formula; symmetry; system; method; remark; result; lab value
monoclinic Pt2GeSi; P21/m; under biaxial strain of +3% in the (010) plane; AM05; -; density of electronic states g(E) within roughly 0.2 eV on either side of the Fermi level 0.277 states/eV per atom; -
tetragonal HfTiO4; P-4m2; -; GW (G0W0@PBE); -; calculated band gap 3.95 eV; HfTiO4 (orthorhombic, Pbcn): optical gap = 3.42 eV (film, as deposited, indirect allowed transition, XPS Hf:Ti 0.48:0.52, optical absorption)
InAlN2; P3m1; +1% biaxial strain in the (0001) plane; PBE+D3; -; calculated direct band gap 0.945 eV; Al0.5In0.5N (alloy, wurtzite, P63mc): optical gap = 2.56 eV (film, sputtered on sapphire, degenerate n-type 10^20-10^21 cm-3, Burstein-Moss shifted)
monoclinic SnGe7Si4; Cm; -; PBE; -; "a 15.07 Å; b 4.042 Å; length of lattice vector c 9.657 Å; calculated density 4.343 g cm⁻³; average distance from each atom to its closest neighbor 2.439 Å; interaxial angle β in the conventional cell 105.9 °"; -
rhombohedral BaEu2Au2; R-3; -; PBE+U; -; net magnetic moment μ 2.93 μ_B/atom; -
GaAs; -; under uniaxial strain of -4.5% in the [111] direction; GW (G0W0@PBE); doubtful: the step to a band edge, which was taken from another method's bands, may not hold here; calculated direct band gap 0.277 eV; unstrained GaAs (zincblende, F-43m): band gap = 1.43 eV
trigonal SrMgCuBi2; P3m1; -; LAK; -; formation energy from the elements -0.29 eV per atom; -
orthorhombic Ru7Co; Pmmm; -; vdW-DF-C09; doubtful: it includes the strain energy of another functional's geometry; formation energy from the elements 0.14 eV per atom; -
Mg3CdZn2Te6; P3m1; -; PET-OMat-S (machine-learned potential); -; atomic volume 33.2 Å³ per atom; -
tetragonal Li12WMoN8; P-4m2; -; HSE06@PBE; -; calculated direct band gap 4.239 eV; -
ZrVMn; Imma; -; SevenNet-0 (machine-learned potential); -; atomic volume 15.5 Å³ per atom; -
monoclinic LiTaO3; P21/c; -; PBEsol; -; lowest q = 0 optical phonon frequency ν_opt (minus sign if imaginary) 58.78 1/cm; -